| Formula | Space group | Theory | Remark | BN–BAs mixing energy (P63mc endmembers as reference) [meV atom⁻¹] |
|---|---|---|---|---|
| B3As2N | Cmc21, #36 | DFT (LDA) | doubtful: it includes the strain energy of another functional's geometry | 318.7 |